{"compound": "Bi2SSe2", "space_group": "C2/m, #12", "system": "pressurized to 0.5 GPa", "method": "r2SCAN+D3(BJ)", "volume [Å³/atom]": 28.5}
{"compound": "TiSiC2", "space_group": "P63mc", "method": "PBEsol", "volume [Å³/atom]": 11.6}
{"compound": "Zn3Ga2Se6", "space_group": "R3, #146", "system": "under biaxial strain of +1% in the (10-10) plane", "method": "PET-MAD-S 1.6 (machine-learned potential)", "volume [Å³/atom]": 24.3}
{"compound": "MgCd3S3Se", "space_group": "Pmmm, #47", "system": "under biaxial strain of +0.75% in the (100) plane", "method": "r²SCAN", "volume [Å³/atom]": 20.6}
{"compound": "MnFe14Co", "space_group": "Cmmm, #65", "system": "under uniaxial strain of -1% in the [100] direction", "method": "PET-OMat-S (machine-learned potential)", "volume [Å³/atom]": 11.3}
{"compound": "C20F18N4", "space_group": "P-1", "method": "rVV10", "volume [Å³/atom]": 11.9}
{"compound": "TaCrW2C3", "space_group": "R3m, #160", "system": "pressurized to 12 GPa", "method": "r²SCAN", "volume [Å³/atom]": 10.6}
{"compound": "FeOI", "space_group": "P2/c, #13", "method": "LDA+U", "volume [Å³/atom]": 19.5}